* SbSeI in Pnma, +0.75% biaxial strain in the (001) plane: HSE06@PBE calculated direct band gap 2.058 eV
* BiBa2KO5 in Immm, -1% biaxial strain in the (010) plane: DFT (PBEsol) calculated direct band gap 1.671 eV
* cubic SrTiO3 in Pm-3m, +1.2% biaxial strain in the (111) plane: GW (G0W0 from r²SCAN) calculated direct band gap 3.686 eV [observed: unstrained SrTiO3 (cubic perovskite, Pm-3m): smallest direct gap 3.75 eV (Γ-Γ)]
* GaInPAs in Pm: DFT (PBEsol) calculated direct band gap 0.247 eV